Simulation summary

## ZrNbO4F (P222_1)
SevenNet-l3i5 (machine-learned potential) results
volume: 14.0 Å³ per atom